Calculated properties

r2SCAN gives ytterbium nickel germanide (YbNi₂Ge₂) in I4/mmm, no. 139 a lattice parameter along the a axis of 4.014 Å, a length of lattice vector c of 9.875 Å, a calculated density of 9.096 g/cm3, a ⟨dNN⟩ of 2.490 Å and a smallest interatomic separation of 2.334 Å. As measured, it has a = 4.001, c = 9.733 Å (CeAl2Ga2 type).
PBEsol gives a (112̄0)-oriented surface of Ba-Zn-Al compound BaZn₂Al in R3m, no. 160 (4.3 Å thin film) a WF of 3.36 eV.
HSE12 predicts that the point defect Ta_{In} in hexagonal Ni₃In (sublattice concentration 1/6) has an electronic density of states near the Fermi level (within about 0.4 eV) of 0.264 states/eV per atom, a spin polarization near the Fermi level of -12.08 % and a maximum site-projected spin moment of 0.910 μ_B.
EAM (force field) predicts that Zr4NiAg in P4/mcc has an elastic stiffness c44 of 33.71 GPa and a Poisson's ratio (Hill) of 0.408.
r2SCAN gives the neutral point defect Mn_{Sb} in CrMnSb₂O₈ in Cmmm, no. 65 (24-atom simulation cell) (remark: not the ground state) an average outward displacement of the defect's nearest neighbors of -0.034 Å and a maximum atomic displacement in the host lattice of 0.081 Å.
HSE06 predicts that a (001)-oriented surface of scandium silver telluride (ScAgTe₂) in P4̄2₁m, no. 113 (18.2 Å thin film) has an ionisation energy of 5.32 eV.
optB88-vdW gives the point defect Cu_{Ni} (site 2 of 7) in PtNi₇Ge₅Si₃ in Pm, no. 6 (sublattice concentration 1/14) an electronic density of states near the Fermi level (within about 0.4 eV) of 0.324 states/eV per atom.
r2SCAN predicts that Sc₄Mo₄B₅C in P1, no. 1 has a calculated electronic band gap of 0.00 eV.
HSE06 predicts that a neutral He interstitial in TlAlI4 in P21/c (24-atom cell, from the pure elements) has a ΔEf of 0.07 eV.
r²SCAN-L predicts that the point defect W_{Mo} in Mo-Cu-Al compound MoCu₂Al₆ in P3̄m1, no. 164 (sublattice concentration 1/4) has an electronic density of states near the Fermi level (within about 0.4 eV) of 0.411 states/eV per atom.
HISS predicts that the (001) surface of TlFeBr4 in Pnna (10.1 Å film) (remark: not the ground state) has a maximum site-projected spin moment of 4.080 μ_B.
r²SCAN+rVV10+SOC gives a (110)-oriented surface of Sc-Pd-Ag compound Sc₂PdAg in Fm3̄m, no. 225 (4.7 Å thin film) a calculated electronic band gap of 0.00 eV.
GAM gives the (10-10) surface of BaCoO2 in P3121 (6.6 Å film) an ionisation energy of 2.65 eV.
r²SCAN+rVV10 predicts that a (110)-oriented surface of Sc-Ni-Ag compound Sc₂NiAg in P4/mmm, no. 123 (9.0 Å thin film) has a specific surface energy of 1.44 J/m².
PBEsol gives the neutral point defect Gaᵢ in Eu-Ga compound EuGa₄ in I4/mmm, no. 139 (25-atom simulation cell) a spin polarization near the Fermi level of 64.07 %, a total magnetization of the cell of 34.56 μ_B and a maximum site-projected spin moment of 6.806 μ_B.
r2SCAN predicts that cobalt phosphosulfide in P2₁/c, no. 14 has a smallest interatomic separation of 2.179 Å.
PBEsol gives Cu substituting for Zn (next to 1 S and 3 Se) in MgZnSSe in Cm (1 in 8) (remark: doubtful) a substitution energy of 1.73 eV.
r²SCAN+SOC predicts that the neutral point defect Auᵢ in Sr-Au-Al compound Sr₂AuAl₇ in P4mm, no. 99 (40-atom cell, μi = μi(pure element)) (remark: doubtful: it includes the strain energy of another functional's geometry) has a ΔEf of 1.03 eV.
rVV10 gives a sheet of CoC₄N₂H₈O₄ in C2/m, no. 12 (1-layer-thick film) a formation energy of -0.52 eV atom⁻¹.
HISS predicts that lanthanum yttrium bismuth telluride (La₅YBi₂Te₄) in C2, no. 5 has a calculated electronic band gap of 0.00 eV.
r²SCAN+rVV10 predicts that a (001)-oriented surface of vanadium tetraphosphide in C2/c, no. 15 (5.4 Å thin film) has an electronic density of states near the Fermi level (within about 0.2 eV) of 0.396 states/eV per atom.
SG4 gives CaY2Cu2Al7 in C2/m an electronic density of states near the Fermi level (within about 0.4 eV) of 0.410 states/eV per atom.
LDA gives the point defect Au_{Pt} in Ba-Pt-Zn compound BaPt₂Zn₄ in P4₂/mnm, no. 136 (sublattice concentration 1/8) (remark: doubtful: it includes the strain energy of another functional's geometry) a substitution energy of 0.54 eV.
LDA predicts that a (001)-oriented surface of strontium osmium oxide (SrOsO₃) in C2/m, no. 12 (12.3 Å thin film) has a calculated minimum direct energy gap of 0.205 eV.
r2SCAN predicts that the point defect Co_{Cu} in Mg-Hf-Cu compound MgHfCu₄ in F4̄3m, no. 216 (sublattice concentration 1/16) has a lattice parameter along the a axis of 6.957 Å, an average distance from the dopant site to its 6 nearest neighbors of 2.462 Å and a volume change per atom of -0.702 %.
r2SCAN predicts that Si substituting for Al (site 3 of 3) in Au8Al3 in R-3c (1 in 12) has a lattice parameter along the a axis of 7.794 Å, a length of lattice vector c of 42.23 Å, an average distance from the dopant site to its 10 nearest neighbors of 2.771 Å and a volume change per atom of 0.196 %.
HSE06 predicts that the neutral point defect v_{Au} in Mg-Au-Ag compound Mg₂AuAg in P4/mmm, no. 123 (32-atom simulation cell) has an electronic density of states near the Fermi level (within about 0.4 eV) of 0.246 states/eV per atom.
HSE06 predicts that the (100) surface of SrB2C2 in P4/mbm (8.1 Å film) has a calculated electronic band gap of 1.38 eV.
SOGGA gives a (010)-oriented surface of Y-Pd-Zn compound YPd₆Zn₅ in Cmmm, no. 65 (6.2 Å thin film) (remark: doubtful: it includes the strain energy of another functional's geometry) a specific surface energy of 1.70 J/m².
MS1 predicts that a (10-10) film of Sc-Ru-Pt compound Sc₃RuPt₂ (around 12 Å thick, {211} surface in the parent cubic setting, substitutional Ir on the outermost Pt sites) has a WF of 3.56 eV.
PBEsol gives Mg₅ZnGe₃O₁₂ in P1, no. 1 a total (electronic + ionic) dielectric constant of 6.6.
HSE06 predicts that Ga substituting for In (4-fold site) in CaMnIn4S8 in R3m (1 in 8) (remark: not the ground state) has a substitution energy of 0.35 eV.